DFT results

Formula & System & Method & Remark & Result \\
\hline
a-SiO$_{2}$ surface at a coverage of 4.1 F nm⁻² & etch step (*O)SiF3 + CHF3(g) → *OCHF2 + SiF4(g) (CHF3 breaking the last Si-O back bond; once the site has reacted with 1 HF), at the Si atom initially coordinated to three F at 1.56, 1.57 and 1.57 Å and one O at 1.61 Å, breaking the 1.61 Å bond, 1.45 nm² supercell & HSE06-D3(BJ)//r²SCAN+rVV10 & not checked against measurements; one patch of a glass that a learned potential made; one site of one small amorphous model; the surface is metastable, as it has a lower form & adsorption energy before reaction (negative if bound) -0.15 eV; reaction energy (from the separated reactants to the separated products) 0.02 eV; reaction energy (from the separated reactants to the separated products, at the best site found) -0.01 eV; reaction energy (from the separated reactants to the adsorbed products, before desorption) -0.18 eV; desorption energy of the gaseous product 0.21 eV \\
1,5-cyclooctadiene adsorbed on hydroxylated α-Al2O3(0001), with 15.3 bridging OH per nm² & coverage 0.73 per nm², intact & RPBE-D3//r²SCAN+rVV10 & not checked against measurements & adsorption energy (negative if bound) -0.79 eV \\